Computed values

With r2SCAN meta-GGA, we obtain for high-pressure hexagonal lithium carbonate an electron effective mass of 1.40 m₀. With r²SCAN+rVV10, we obtain for orthorhombic Al4SnSe7 (Pmn21) an electron effective mass of 0.79 m₀. Calculations on monoclinic Tl2Cu2ZrSe4 (C2/m) with r2SCAN meta-GGA yield an electron effective mass of 0.48 m₀. Calculations on orthorhombic CsReCl4 (Ama2) with r²SCAN+rVV10 yield an electron effective mass of 31.00 m₀.